Simulation summary

At the RPBE at r²SCAN's lattice level, H in an interstitial position next to a vacancy on the Te sublattice in zinc-blende cadmium telluride (No. 216) (charge +1, C2v symmetry, local vibrational mode: the highest of 3, an asymmetric Cd-H-Cd stretch) (remark: rough, as the stretch pulls hard on its neighbours) shows a harmonic vibrational frequency (64-site supercell, single k-point) of 1094 cm-1. At the r²SCAN+rVV10 level, the band of the O-H stretch of OH bonded to Ir and Si (one mode per cell) at the reacting site after the step O-H* + Ir(EtCp)(cod) → O-Ir(cod)* + EtCpH (cod = 1,5-cyclooctadiene) on α-cristobalite SiO2(101) with 4.9 single silanols per nm² (1.6 nm² cell) (remark: such values missed their lab check in r2SCAN+rVV10; the product may have lower forms) shows a vibrational frequency in the harmonic approximation of 3739 cm-1, an anharmonic wavenumber estimated from a Morse potential of 3547 cm-1 and a harmonic wavenumber with deuterium substituted for hydrogen of 2721 cm-1. According to r²SCAN+rVV10, a loss peak (mostly the antisymmetric C-H stretch of CH3 bonded to Si) in the infrared difference spectrum (after less before, reacting groups only, field normal to the surface, 20 cm-1 line width) of the step SiMe3* → SiMe2* + Me* (earlier: SiMe3(NMe2) dissociates at its bond to NMe2) on bare ruthenium (0001) substrate (1.0 nm² surface cell) (remark: such values missed their lab check in r2SCAN+rVV10; the product may have lower forms) has a vibrational frequency in the harmonic approximation of 3078 cm-1. According to r²SCAN+rVV10, the band of the rock of SiH2 bonded to Cl and Si (mixed with the motion of the slab's own bonds; one mode per cell) at the reacting site after the step SiH2Cl2(g) → SiH2Cl* + Cl* (at two neighbouring top atoms (bare Si and bare Si)) on otherwise H-covered Si(111) (1.2 nm² cell) (remark: the product may have lower forms) has a vibrational frequency in the harmonic approximation of 487 cm-1 and a harmonic wavenumber with deuterium substituted for hydrogen of 408 cm-1. At the r²SCAN+rVV10 level, the band of the Si-N stretch of NH bonded to Hf and Si (one mode per cell) at the reacting site after the step N-H* + Hf(NMe2)4 → N-Hf(NMe2)3* + HNMe2 on a-Si3N4 surface (4.3 NH2 nm⁻², 4.3 NH nm⁻²) (1.2 nm² surface cell) (remark: such values missed their lab check in r2SCAN+rVV10; one small patch, and a learned potential made the glass; the product may have lower forms) shows a vibrational frequency in the harmonic approximation of 899 cm-1. According to r²SCAN, Si incorporated on the Ga sublattice next to Fe incorporated on the Ga sublattice in wurtzite gallium nitride (charge 0, C1 symmetry, local vibrational mode: the 3rd highest of 8, mainly a stretch of N-Si) (remark: may lie within the host's longitudinal optical band) has a vibrational frequency in the harmonic approximation of 767 cm-1, a wavenumber ν̃ in the harmonic approximation (Si-30 replacing Si-28 on the defect's Si site) of 765 cm-1 and a mode wavenumber in the harmonic approximation (one N 1.79 Å from the defect's Si labelled as ¹⁵N rather than ¹⁴N) of 752 cm-1. According to r²SCAN, P incorporated on the Se sublattice next to O incorporated on the Se sublattice in 2H-tungsten diselenide (2H polytype, at the measured lattice, charge 0, C1 symmetry, local vibrational mode: the 3rd highest of 7) has a vibrational frequency in the harmonic approximation of 484 cm-1 and a ¹⁸O-labelled mode wavenumber in the harmonic approximation (label replacing the ¹⁶O of the defect) of 458 cm-1. According to PBEsol, the band of the Al-C stretch of CH3 bonded to Al (mixed with the rock of CH3 bonded to Al; one mode per cell) at the reacting site before the step Cl* + AlMe2* → AlMe2Cl (earlier: AlMe2Cl monomer dissociates at its bond to Cl) on bare rhodium (111) substrate (1.0 nm² surface cell) (remark: such values missed their lab check in r2SCAN+rVV10) has a vibrational frequency in the harmonic approximation of 659 cm-1. According to PBEsol, the band of the Si-O stretch of O bonded to two Al and Si (one mode per cell) at the reacting site before the step O-H* + O-SiMe2(NMe2)* → (O)2SiMe2* + HNMe2 (earlier: SiMe2(NMe2)2 binds at O-H and loses NMe2 as HNMe2) on hydroxylated (0001) surface of α-Al2O3 at a bridging OH coverage of 15.3 nm⁻² (1.4 nm² surface cell) (remark: such values missed their lab check in r2SCAN+rVV10) has a vibrational frequency in the harmonic approximation of 896 cm-1. According to HSE06 at r²SCAN's lattice, H in an interstitial position next to Si incorporated on the La sublattice in hexagonal lanthanum oxide (No. 164) (charge 0, Cs symmetry, local vibrational mode: the 3rd highest of 7, shared by the defect's H and Si) (remark: its lab check passed, but had no case like this) has a harmonic vibrational frequency (70-site supercell, single k-point) of 882 cm-1. At the HSE06 at r²SCAN's lattice level, C incorporated on the O sublattice in o-hafnium oxide (No. 29) (charge +2, at a 4-fold site of O, C1 symmetry, local vibrational mode: the highest of 2, mainly a stretch of O-C) (remark: its lab check passed, but had no case like this) shows a vibrational frequency in the harmonic approximation of 913 cm-1. At the r²SCAN+rVV10 level, the band of the bend of OH bonded to Ga (the higher in wavenumber of 2 such; one mode per cell) at the reacting site before the step O-H* + MoO2Cl2 → O-MoO2Cl* + HCl on amorphous InGaZnO4 with 6.9 OH per nm² (1.2 nm² cell) (remark: such values missed their lab check in r2SCAN+rVV10; one small patch, and a learned potential made the glass) shows a vibrational frequency in the harmonic approximation of 987 cm-1 and a harmonic wavenumber with deuterium substituted for hydrogen of 732 cm-1. At the PBEsol at r²SCAN's lattice level, O incorporated on the As sublattice next to Ga on the As site in zinc-blende gallium arsenide (charge -1, Cs symmetry, local vibrational mode: the 2nd highest of 2 found about its light atoms) shows a harmonic vibrational frequency (64-site supercell, single k-point) of 376 cm-1. According to r²SCAN, P incorporated on the Si sublattice next to B incorporated on the Ge sublattice in zinc-blende Si0.5Ge0.5 (No. 216) (an ordered alloy, charge 0, C3v symmetry, local vibrational mode: the 2nd highest of 5) has a vibrational frequency in the harmonic approximation of 518 cm-1, a harmonic vibrational frequency (64-site supercell, single k-point) of 532 cm-1 and a harmonic wavenumber ν̃ after ¹¹B → ¹⁰B isotope substitution of the defect boron atom of 538 cm-1. At the PBEsol at r²SCAN's lattice level, La incorporated on the Zr sublattice next to C incorporated on the O sublattice in monoclinic zirconia (charge 0, at a 4-fold site of O, C1 symmetry, local vibrational mode: the 2nd highest of 2, an asymmetric Zr-C-Zr stretch) (remark: its lab check passed, but had no case like this; may lie within the host's longitudinal optical band) shows a vibrational frequency in the harmonic approximation of 796 cm-1. According to r²SCAN, N incorporated on the O sublattice next to N incorporated on the O sublattice in zincite (zinc oxide) (charge -1, Cs symmetry, local vibrational mode: the 3rd highest of 3) (remark: its lab check passed, but had no case like this; may lie within the host's longitudinal optical band) has a vibrational frequency in the harmonic approximation of 602 cm-1. At the PBEsol at r²SCAN's lattice level, the C self-interstitial next to Sn at a substitutional site in carbon (No. 227) (charge -1, Cs symmetry, local vibrational mode: the highest of 5 found about its light atoms, mainly a stretch of C-C) (remark: the defect has a further local mode, which wasn't calculated) shows a vibrational frequency in the harmonic approximation of 1832 cm-1. According to r²SCAN+rVV10, a gain peak (mostly the symmetric C-H stretch of CH3 bonded to Pt) in the infrared difference spectrum (after less before, reacting groups only, field normal to the surface, 20 cm-1 line width) of the step Pt(MeCp)Me3 → Pt(MeCp)Me2* + Me* on bare iridium (111) substrate (1.0 nm² surface cell) (remark: such values missed their lab check in r2SCAN+rVV10; other bonds also changed, which the equation doesn't show; the product may have lower forms) has a vibrational frequency in the harmonic approximation of 2994 cm-1. At the r²SCAN+rVV10 level, a gain peak (mostly the S-H stretch of hydrogen-bonded SH2 bonded to Zn; the higher in wavenumber of 2 such) in the infrared difference spectrum (after less before, reacting groups only, field normal to the surface, 20 cm-1 line width) of the step S-H* + MoO2Cl2 → S-MoO2Cl* + HCl on ZnS(110) (B3 structure) with a partially dissociated H2S layer (1:1 with surface Zn, one-third present as SH + H) (1.2 nm² surface cell) (remark: the product may have lower forms) shows a vibrational frequency in the harmonic approximation of 2546 cm-1. At the r²SCAN+rVV10 level, the band of the rock of BH2 bonded to Si (one mode per cell) at the reacting site after the step BH3(g) → BH2* + H* (at the two atoms of one dimer (bare Si and bare Si)) on clean Si0.25Ge0.75(001)(2×1) (2.5 nm² surface cell) (remark: the product may have lower forms) shows a vibrational frequency in the harmonic approximation of 589 cm-1 and a harmonic wavenumber with deuterium substituted for hydrogen of 476 cm-1. At the PBEsol level, Mo incorporated on the W sublattice next to C incorporated on the S sublattice in tungstenite (tungsten disulfide) (No. 194) (2H polytype, at the measured lattice, charge 0, Cs symmetry, local vibrational mode: the 2nd highest of 5) shows a vibrational frequency in the harmonic approximation of 635 cm-1. At the PBEsol at r²SCAN's lattice level, H in an interstitial position next to a vacancy on the O sublattice in cubic yttrium oxide (charge -1, C1 symmetry, local vibrational mode: the 3rd highest of 3) shows a vibrational frequency in the harmonic approximation of 996 cm-1. According to PBEsol at r²SCAN's lattice, Mg incorporated on the Al sublattice next to B incorporated on the Al sublattice in wurtzite aluminum nitride (No. 186) (charge 0, Cs symmetry, local vibrational mode: the 3rd highest of 3, mostly of atoms other than the defect's B, in a phonon gap) (remark: its lab check passed, but had no case like this) has a vibrational frequency in the harmonic approximation of 596 cm-1. According to r²SCAN+rVV10, a loss peak (mostly the umbrella of CH3 bonded to C; the higher in wavenumber of 2 such) in the infrared difference spectrum (after less before, reacting groups only, field normal to the surface, 20 cm-1 line width) of the step Et* → CH2=CH2* + H* (earlier: Et is adsorbed alone) on bare Mo(110) (1.1 nm² cell) (remark: such values missed their lab check in r2SCAN+rVV10; the product may have lower forms) has a vibrational frequency in the harmonic approximation of 1573 cm-1. According to r²SCAN, N on O's site next to a vacancy of O in rutile GeO2 (P42/mnm) (charge -1, C1 symmetry, local vibrational mode: the only one) (remark: its lab check passed, but had no case like this) has a vibrational frequency in the harmonic approximation of 970 cm-1, a harmonic LVM frequency (defect nitrogen as ¹⁵N instead of ¹⁴N) of 944 cm-1 and a harmonic LVM frequency (one oxygen close to the defect as ¹⁸O instead of ¹⁶O) of 966 cm-1. According to HSE06 at r²SCAN's lattice, H in an interstitial position next to H in an interstitial position in cubic zinc telluride (charge 0, nearly D2d symmetry, local vibrational mode: the 2nd highest of 4, mainly a rattling of the whole H2 molecule, 2-fold degenerate) has a harmonic vibrational frequency (64-site supercell, single k-point) of 577 cm-1. According to RPBE, O incorporated on the S sublattice next to Nb incorporated on the Mo sublattice in molybdenite (molybdenum disulfide) (No. 194) (2H polytype, at the measured lattice, charge -1, Cs symmetry, local vibrational mode: the 2nd highest of 4) (remark: may lie within the host's longitudinal optical band) has a vibrational frequency in the harmonic approximation of 474 cm-1. According to PBEsol, the band of the Ge-O stretch of OH bonded to Ge (2 modes per cell) at the reacting site after the step O-H* + Hf(NEtMe)4 → O-Hf(NEtMe)3* + HNEtMe on Ge(100)-(2×1):H,OH (one of each per dimer, OH at the same end of every dimer in a row) (1.3 nm² surface cell) (remark: the product may have lower forms) has an intensity-weighted harmonic frequency ΣI_iω_i/ΣI_i of 649 cm-1. At the r²SCAN+rVV10 level, the band of the symmetric C-H stretch of CH3 bonded to N (one mode per cell) at the reacting site after the step SiMe3(NMe2) → SiMe3* + NMe2* on bare InAs(110) surface with no adsorbates (1.6 nm² surface cell) (remark: the product may have lower forms) shows a vibrational frequency in the harmonic approximation of 2889 cm-1, an anharmonic wavenumber estimated from a Morse potential of 2757 cm-1 and a harmonic wavenumber with deuterium substituted for hydrogen of 2078 cm-1.